* clean c-TaN(100), distorted, reaction MoO2Cl2 → MoO2Cl* + Cl* at a full inhibitor layer of pyridine (bound by pyridine → C5H4N* + ½ H2; 5.2 per nm²), less one molecule per cell,, 1.54 nm² cell, gas at 10 Pa: transition-state theory on rev-vdW-DF2//r²SCAN+rVV10 (remark: not checked against measurements; a lower path may exist; from a constrained structure, not a true saddle; its electronic state is in doubt; the ideal slab's distortion is peculiar to this cell; the product can fall back, so it assumes a further step that takes 1 s; the top may be a constrained point on the way into the layer; with estimated vibrations) log10 of the net turnover frequency in s⁻¹ at 250 °C, neglecting competing reactions -6.8, log10 of the net turnover frequency in s⁻¹ at 400 °C, neglecting competing reactions -3.5, log10 of the net turnover frequency in s⁻¹ at 550 °C, neglecting competing reactions -2.7
* bare W(110) surface, reaction [C5H14NSi]* + Si(OH)(OtBu)3 → OH* + [C5H14NSi]Si(OtBu)3* (Si(OH)(OtBu)3 = tris(tert-butoxy)(hydroxy)silane) at a full inhibitor layer of (dimethylamino)trimethylsilane (bound by SiMe3(NMe2) → SiC5H14N* + ½ H2; 2.0 per nm²), less one molecule per cell,, 1.48 nm² cell, gas at 10 Pa: transition-state theory on r²SCAN+rVV10 (remark: not checked against measurements; from a constrained structure, not a true saddle; with estimated vibrations) log₁₀ of the Arrhenius prefactor for the surface reaction starting from the adsorbed state, in s⁻¹, at 250 °C 11.5, common logarithm of the forward reaction rate coefficient (per second, from the adsorbed state) at 250 °C -23.4